Q: What does HSE06-D3(BJ)//r²SCAN+rVV10 give for a neutral Sb atom on N's site in H-terminated GaN(0001) (H on three top atoms in four, 1.05 nm² cell) (remark: r2SCAN+rVV10 missed its lab check; includes a rearrangement of the surface)?
A: The E(layer 4) − E(layer 6) is -0.55 eV.